Simulation summary

| Compound | Case | Theory | Remark | Core-level As 3d5/2 binding energy (from the vacuum level of the adsorbate-free surface, calibrated to one measured line) [eV] |
|---|---|---|---|---|
| bare GaAs(110) | surface As atom (bonded to H and 3 Ga; 0.4 Å below the adsorbate-free surface's top heavy atom) beside the adsorbed product of the step H2 → H* + H* (H2 dissociates at a bond to H), coverage 0.74 per nm² | PBEsol ΔSCF on r²SCAN+rVV10 geometries | its lab check passed, but had no case like this; its calibration, in a metal, may not carry over; the product may have lower forms | 46.37 |